Task: estimate the r²SCAN result for an In atom (bonded to 7 O; 3.31 Å from the defect) at an O vacancy (charge +2; the missing O was bonded to 2 In and 1 Ga; nearest metals In at 1.9 Å, In at 2.3 Å, Ga at 2.6 Å, Ga at 3.1 Å and In at 3.2 Å) in amorphous oxide of In and Ga in the atomic ratio 1:1 (remark: not checked against measurements; a learned potential made the glass; without the cell's charged background, about 0.2 eV higher per unit of positive charge; with the core hole its sign may differ).
Answer: initial-state In 1s core-level shift (CLS) from the mean In binding energy in the defect-free film -0.09 eV and initial-state In 1s core-level shift (CLS) from the same atom's binding energy in the pristine structure 0.12 eV

Task: estimate the r²SCAN result for an In atom (neighbours O at 2.01, 2.10, 2.11 and 2.21 Å; H at 1.75 Å; nearest metal In at 3.16 Å; 1.75 Å from the defect) at an O vacancy holding two H (charge 0; as two H on metals; the missing O was bonded to 3 In and 1 Ga; nearest metals In at 2.1 Å, Ga at 2.2 Å, In at 2.4 Å, In at 2.4 Å and Ga at 3.7 Å) in amorphous In-Ga-Zn-O (In:Ga:Zn = 3:2:1) (remark: not checked against measurements; a learned potential made the glass; with the core hole its sign may differ).
Answer: initial-state In 1s core-level shift (CLS) from the mean In binding energy in the defect-free film -0.60 eV and initial-state In 1s core-level shift (CLS) from the same atom's binding energy in the pristine structure 0.08 eV

Task: estimate the r²SCAN result for an In atom (neighbours O at 2.05, 2.11, 2.14, 2.14, 2.25 and 2.48 Å; nearest metal Ga at 3.11 Å) in amorphous oxide of In and Ga in the atomic ratio 1:5 (defect-free quenched configuration #6) (remark: not checked against measurements; a learned potential made the glass).
Answer: initial-state In 1s core-level shift (CLS) from the mean In binding energy in the defect-free film 0.04 eV

Q: What does r²SCAN give for an In atom (bonded to 6 O; 3.29 Å from the defect) at interstitial H (charge -1; as a hydroxyl; nearest metals In at 2.4 Å, In at 2.7 Å, In at 2.7 Å, In at 3.0 Å and Ga at 3.2 Å) in amorphous In-Ga-Zn-O (In:Ga:Zn = 3:1:1) (remark: not checked against measurements; a learned potential made the glass; the structure isn't a minimum in HSE06; it may ionize in a larger cell; metals trap two of the electrons, and in HSE06 such forms are almost never as stable as charge +1; without the cell's charged background, about 0.2 eV higher per unit of positive charge; with the core hole its sign may differ)?
A: The initial-state In 1s core-level shift (CLS) from the mean In binding energy in the defect-free film is -0.07 eV and the initial-state In 1s core-level shift (CLS) from the same atom's binding energy in the pristine structure is -0.17 eV.

Task: estimate the r²SCAN result for an In atom (bonded to 6 O; 3.49 Å from the defect) at interstitial H (charge -1; as H on metal; nearest metals Zn at 1.6 Å, Zn at 1.7 Å, Zn at 2.8 Å, Zn at 2.8 Å and Ga at 3.0 Å) in amorphous In-Ga-Zn-O (In:Ga:Zn = 2:1:3) (remark: not checked against measurements; a learned potential made the glass; usually not the lowest form at this charge; without the cell's charged background, about 0.2 eV higher per unit of positive charge; with the core hole its sign may differ).
Answer: initial-state In 1s core-level shift (CLS) from the mean In binding energy in the defect-free film 0.04 eV and initial-state In 1s core-level shift (CLS) from the same atom's binding energy in the pristine structure -0.03 eV

Task: estimate the r²SCAN result for an In atom (bonded to 6 O; 2.71 Å from the defect) at interstitial H (charge +1; as a hydroxyl; nearest metals In at 2.6 Å, In at 2.7 Å, In at 2.7 Å, Zn at 2.8 Å and In at 2.9 Å) in amorphous oxide of In and Zn in the atomic ratio 2:1 (remark: not checked against measurements; a learned potential made the glass; includes a lasting rearrangement of the glass; without the cell's charged background, about 0.2 eV higher per unit of positive charge; with the core hole its sign may differ).
Answer: initial-state In 1s core-level shift (CLS) from the mean In binding energy in the defect-free film -0.26 eV and initial-state In 1s core-level shift (CLS) from the same atom's binding energy in the pristine structure 0.05 eV

Task: estimate the r²SCAN result for an In atom (neighbours O at 2.13, 2.13, 2.18, 2.21 and 2.23 Å; H at 1.86 Å; nearest metal Ga at 3.13 Å; 1.86 Å from the defect) at an O vacancy with one H 4.1 Å away (charge -1; as H on metal; the missing O was bonded to 3 In and 1 Ga; the metals nearest to the vacant site are In at 1.6 Å, In at 1.7 Å, In at 2.5 Å, In at 3.3 Å and In at 3.4 Å) in amorphous In-Ga-Zn oxide (In:Ga:Zn = 4:1:1) (remark: not checked against measurements; a learned potential made the glass; it may ionize in a larger cell; metals trap two of the electrons, and in HSE06 such forms are almost never as stable as charge +1; without the cell's charged background, about 0.2 eV higher per unit of positive charge; with the core hole its sign may differ).
Answer: initial-state In 1s core-level shift (CLS) from the mean In binding energy in the defect-free film -0.05 eV and initial-state In 1s core-level shift (CLS) from the same atom's binding energy in the pristine structure 0.07 eV

Task: estimate the r²SCAN result for an In atom (bonded to 5 O; to 6 O without the defect; 2.03 Å from the defect) at an O vacancy (charge 0; the missing O was bonded to 3 In and 1 Zn; nearest metals Zn at 1.6 Å, In at 2.0 Å, In at 2.0 Å, In at 2.9 Å and In at 3.1 Å) in amorphous oxide of In and Zn in the atomic ratio 1:1 (remark: not checked against measurements; a learned potential made the glass; with the core hole its sign may differ).
Answer: initial-state In 1s core-level shift (CLS) from the mean In binding energy in the defect-free film 0.47 eV and initial-state In 1s core-level shift (CLS) from the same atom's binding energy in the pristine structure 0.49 eV